{"formula": "CrPSe4", "case": "sheet, -2.4% biaxial strain in its plane", "xc": "DFT-PBEsol", "mean nearest-neighbor separation [angstrom]": 2.257, "thickness excluding van der Waals radii [angstrom]": 3.945, "shortest bond length from Se to its first coordination sphere [angstrom]": 2.188, "distance from selenium to the furthest atom in its first coordination sphere [angstrom]": 2.503}